Calculated properties

DFT-r2SCAN predicts that an O atom (bonded to 3 In and 1 Zn; to 2 In and 2 Zn without the defect; 2.92 Å from the defect) at an O vacancy with one H 4.2 Å away (charge -1; as H on metal; the missing O was bonded to 2 In, 1 Ga and 1 Zn; the metals nearest to the vacant site are In at 1.6 Å, In at 2.0 Å, Zn at 2.2 Å, Ga at 3.3 Å and Ga at 3.4 Å) in InGaZnO4 in the amorphous phase (remark: not checked against measurements; a learned potential made the glass; metals trap two of the electrons, and in HSE06 such forms are almost never as stable as charge +1; without the cell's charged background, about 0.2 eV higher per unit of positive charge; with the core hole its sign may differ) has an initial-state O 1s binding energy relative to the average for oxygen in the defect-free film of -0.16 eV and an O 1s binding energy shift without final-state effects, relative to the same atom in the absence of the defect of 0.35 eV. DFT-r2SCAN gives an O atom (neighbours Ga at 1.82 Å (which has 4 O), Zn at 1.97 Å (4 O), Zn at 2.04 Å (4 O), Zn at 2.07 Å (4 O)) in amorphous oxide of Ga and Zn in the atomic ratio 1:5 (defect-free, quenched sample 5) (remark: not checked against measurements; a learned potential made the glass) an initial-state O 1s binding energy relative to the average for oxygen in the defect-free film of 0.32 eV. DFT-r2SCAN gives an O atom (neighbours Ga at 1.88 Å (which has 4 O), In at 2.05 Å (5 O), In at 2.36 Å (7 O), In at 2.44 Å (6 O); 2.31 Å from the defect) at an O vacancy (charge +2; the missing O was bonded to 3 In and 1 Ga; nearest metals In at 2.4 Å, In at 2.4 Å, In at 2.5 Å, Ga at 2.6 Å and Ga at 2.6 Å) in amorphous InGaZnO_x (In/Ga/Zn molar ratio 2/3/1) (remark: not checked against measurements; a learned potential made the glass; includes a lasting rearrangement of the glass; without the cell's charged background, about 0.2 eV higher per unit of positive charge; with the core hole its sign may differ) an initial-state O 1s binding energy relative to the average for oxygen in the defect-free film of 0.41 eV and an O 1s binding energy shift without final-state effects, relative to the same atom in the absence of the defect of 0.89 eV. DFT-r2SCAN predicts that an O atom (bonded to 2 In, 1 Ga and 1 Zn; 2.84 Å from the defect) at interstitial H (charge -1; as H on metal; nearest metals Zn at 1.6 Å, In at 2.0 Å, In at 2.7 Å, Ga at 3.1 Å and In at 3.4 Å) in amorphous InGaZnO_x (In/Ga/Zn molar ratio 3/1/1) (remark: not checked against measurements; a learned potential made the glass; usually not the lowest form at this charge; without the cell's charged background, about 0.2 eV higher per unit of positive charge; with the core hole its sign may differ) has an initial-state O 1s binding energy relative to the average for oxygen in the defect-free film of 0.04 eV and an O 1s binding energy shift without final-state effects, relative to the same atom in the absence of the defect of 0.10 eV.